DFT results

- AlGaScZn (Pmmm, No. 47): MS-PBEl calculated band gap 0.00 eV
- MgS2Se2Zn3 (Pm, No. 6): r²SCAN calculated band gap 2.15 eV
- ordered In0.5Ga0.5As (P4/nmm, No. 129): r2SCAN+SOC calculated band gap 0.00 eV [expt.: In0.5Ga0.5As (alloy, F-43m): band gap 0.72 eV (polycrystal, 300 K, direct, n = 5e16 to 2.5e18 cm-3, photoconductivity)]
- BiO3Sb (Pna2_1, No. 33), +3% uniaxial strain along [100]: PBE0-1/3 calculated band gap 4.64 eV
- Ti2TaPb (P4/mmm): r²SCAN calculated band gap 0.00 eV
- CGe5 (P3m1, No. 156): PBEsol calculated band gap 0.00 eV
- AlCuSc4Te8 (P-42m, No. 111), on the lattice of CuIn4AlTe8: HSEsol calculated band gap 1.65 eV
- Ba2LaO6Ta (R-3, No. 148), +2.4% uniaxial strain along [1-100], other dimensions held: HSE06 calculated band gap 5.03 eV